DFT results

We ran rev-vdW-DF2 on the band of the symmetric C-H stretch of CH3 bonded to Si (3 modes per cell) at the reacting site before the step O-SiMe3* + SiH(NMe2)3 → O-SiH(NMe2)2* + SiMe3(NMe2) (earlier: SiMe3(NMe2) binds at O-H and loses NMe2 as HNMe2) on hydroxylated α-cristobalite SiO2(101) (single silanols, 4.9 OH/nm²) (1.6 nm² cell) (remark: such values missed their lab check in r2SCAN+rVV10) and found that its intensity-weighted average harmonic wavenumber is 2931 cm-1.